Task: estimate the PBEsol result for cubic PbTlI₃ [Pm3̄m].
Answer: directionally averaged hole effective mass (harmonic mean) 0.122 m0

Task: estimate the PBEsol result for orthorhombic HfGeSi₂O₈ [Cmm2].
Answer: directionally averaged hole effective mass (harmonic mean) 1.644 m0, isotropic shear modulus μ (Hill approximation) 147.9 GPa and Young's modulus (Voigt–Reuss–Hill average) 371.2 GPa

Task: estimate the PBE+D3(BJ) result for rhombohedral Bi₂Sb₂Se₃Te₃ [R3m] (remark: doubtful: the gap is so narrow that the bands may be inverted).
Answer: directionally averaged hole effective mass (harmonic mean) 0.113 m0

Q: What does rev-vdW-DF2 give for tetragonal LiOH [P4/nmm] (-2% isotropic strain within the (001) plane)?
A: The directionally averaged hole effective mass (harmonic mean) is 1.833 m0, the E(ε) − E(0) is 2.319 meV per atom and the mean in-plane stress σ_∥ (positive = tensile) is -1.711 GPa.